Calculated properties

Calculations on the (01-13) surface of Y4Cu2Te3 (space group P-3m1) with r²SCAN yield an electron work function of 3.05 eV.

Calculations on Er6Cu2Al (103) (space group Immm, no. 71) with r²SCAN yield a surface energy per unit area of 1.32 J m⁻².

With HSE, we obtain for DyGaO3 (space group P6_3cm, no. 185) (remark: 4f levels left out) a computed minimum direct band gap of 4.75 eV.

With r²SCAN, we obtain for KSc22C17 (space group P-1, no. 2) a shear modulus of elasticity of 59 GPa and an E of 149 GPa.

Calculations on Zr2Ni7 (space group C2/m, no. 12) with r²SCAN yield a net spin moment of 0.00 μ_B/atom.

Calculations on ZnAl6As4Se4 (space group I-42m, no. 121) with r2SCAN+rVV10 yield a compression modulus of 60 GPa.

Calculations on GaAlN2 (space group P3m1) with an optimally tuned hybrid with spin-orbit coupling yield a computed band gap of 4.92 eV.

Calculations on BaSi7N10 (space group P1, no. 1) with r²SCAN yield a shear modulus of elasticity of 110 GPa and an E of 268 GPa.

Calculations on GaAl2N3 (space group Cmc21) with HSE yield a net spin moment of 0.00 μ_B/atom.

With HSE, we obtain for Ge12Si5 (space group Fd-3m, no. 227) a computed band gap of 1.52 eV.

With HSE, we obtain for Ba3InAs3 (space group Pnma, no. 62) a computed minimum direct band gap of 1.07 eV.

With r2SCANh, we obtain for CaMn2O4 (space group Fddd, no. 70) a computed band gap of 3.05 eV.

Calculations on Cs3InO3 (space group Cmce, no. 64) with HSE yield a formation enthalpy of -1.28 eV per atom.

With r2SCAN+U, we obtain for Sr6MgFe2WO14 (space group P4/n) a V/N of 12.9 A^3/atom.

With r2SCAN+U, we obtain for Mn2Si2O5(TeO3) (space group Cm, no. 8) a net spin moment of 0.00 μ_B/atom.

Calculations on AuGe6P6 (001) (space group C2/m, no. 12) with r²SCAN yield an electron work function of 4.23 eV.